Calculated properties

trigonal Se (space group P3221) was studied in PBE+D3(BJ) (remark: doubtful: it relaxed to a cell whose proportions differ from the given one's by over 8%), where its calculated largest energy gap near the Fermi level equals 0.472 eV and its calculated HOMO-LUMO gap equals 0.472 eV. As measured, it has a band gap of 1.75 eV (hexagonal, approximate value, optical).